Simulation summary

intermetallic BaSr₂Zn, slab cut parallel to the (110) plane, approximately 8 Å thick, indexed in the ordered unit cell, with La on the outermost Ba sites | PBEsol | work function φ 2.7 eV
Ir2Co2NiAl5 in P2/m, (110) surface, 10.6 Å film | PBEsol | work function φ 4.5 eV
intermetallic Hf₂PtGa₂ (100) in C2/m, 9.0 Å thick film | r²SCAN+SOC | work function φ 4.3 eV
intermetallic TiPdZnAl (110) in F4̄3m, 10.9 Å thick film | optB86b-vdW | work function φ 4.6 eV
B19 MoRh in Pmma, (100) surface, 13.1 Å film | vdW-DF3-opt2 | work function φ 5.0 eV
intermetallic AgCu₃ (110) in Imma, 7.9 Å thick film | r²SCAN | work function φ 4.3 eV
gold bismuth telluride AuBiTe, slab cut parallel to the (001) plane, approximately 10 Å thick, indexed in the ordered unit cell, with In on the outermost Bi sites | LDA | work function φ 4.7 eV
intermetallic Rh₅NiAl₄ (110) in P4/mmm, 8.4 Å thick film | HSE06 | work function φ 4.6 eV
titanium boride Ti₃B₄ in Immm, (010) surface plane, 4.8 Å thick film | MS-B86bl | work function φ 4.2 eV
nickel arsenide Ni₅As in C2/m, (110) surface plane, 12.2 Å thick film | r²SCAN+rVV10 | work function φ 5.0 eV
Hf₄C₂SiGe (112̄0) in P6̄m2, 8.1 Å thick film | rev-vdW-DF2 | work function φ 3.6 eV
intermetallic BaCa₂Mg₂In₂ (112̄0) in R3̄m, 5.1 Å thick film | r²SCAN | work function φ 3.1 eV
Sc₄C₂SbTe (112̄0) in P6̄m2, 8.6 Å thick film | TM | work function φ 3.9 eV
Ta₂CS₂ (tantalum carbosulfide), neutral sulfur-site vacancy (V_S) in a sheet, simulation box of 35 atoms | r²SCAN (remark: doubtful) | work function φ 5.5 eV
calcium cobalt antimonide CaCoSb₂, slab cut parallel to the (101) plane, approximately 8 Å thick, indexed in the ordered unit cell, with Sn on the outermost Sb sites | HSE06 | work function φ 3.8 eV
intermetallic TaRhNiCu (100) in I4̄m2, 7.6 Å thick film | WC | work function φ 4.4 eV